{"formula": "tetragonal TmAgTe2", "sg": "P-421m, no. 113", "xc": "HSE06", "remark": "4f levels left out", "calculated band-gap energy [eV]": 1.4}
{"formula": "trigonal Ba7PbRu16O48", "sg": "P-31m, no. 162", "xc": "HSE06", "calculated band-gap energy [eV]": 2.3}
{"formula": "cubic BeO", "sg": "Pm-3n, no. 223", "expt.": "BeO (P63mc): band gap 10.6 eV", "xc": "DD-RSH-CAM", "calculated band-gap energy [eV]": 9.6}
{"formula": "monoclinic AgAuTeS3", "sg": "P21/m, no. 11", "xc": "HSE06", "calculated band-gap energy [eV]": 0.5}
{"formula": "AgCu2AsTe4", "sg": "I-42m", "xc": "r2SCAN+rVV10", "calculated band-gap energy [eV]": 0.0}
{"formula": "monoclinic Ag2HgGeTeS3", "sg": "Cm, no. 8", "xc": "HSE06", "calculated band-gap energy [eV]": 0.8}
{"formula": "orthorhombic La3BiSe6", "sg": "Pnnm, no. 58", "xc": "r2SCAN+rVV10", "calculated band-gap energy [eV]": 1.1}
{"formula": "monoclinic Cu2CdSnTe3S", "sg": "Cm, no. 8", "xc": "HSE06", "calculated band-gap energy [eV]": 0.7}
{"formula": "B2 IrAl", "sg": "Pm-3m, no. 221", "xc": "r2SCAN+rVV10", "calculated band-gap energy [eV]": 0.0}
{"formula": "β-SnSe", "expt.": "SnSe (Pnma): band gap 0.86 eV (300 K, indirect)", "xc": "QSGW", "calculated band-gap energy [eV]": 0.8}
{"formula": "orthorhombic InS", "sg": "Pnnm", "expt.": "band gap 2.07 eV (β, orthorhombic, indirect)", "xc": "HSE06", "calculated band-gap energy [eV]": 1.8}
{"formula": "tetragonal Ag2ZnGeTe4", "sg": "I-4, no. 82", "case": "start: r²SCAN", "xc": "GW (G0W0 from r2SCAN)", "calculated band-gap energy [eV]": 0.8}
{"formula": "triclinic PtMo7Se16", "sg": "P1, no. 1", "xc": "r2SCAN+rVV10", "calculated band-gap energy [eV]": 0.2}
{"formula": "LaBi3S6", "sg": "P21/m", "xc": "r²SCAN", "calculated band-gap energy [eV]": 1.6}
{"formula": "Os3PtAl4", "sg": "P4/mmm", "xc": "r²SCAN", "calculated band-gap energy [eV]": 0.0}
{"formula": "orthorhombic CuPdSe2", "sg": "Pmna, no. 53", "xc": "HSE06", "calculated band-gap energy [eV]": 0.0}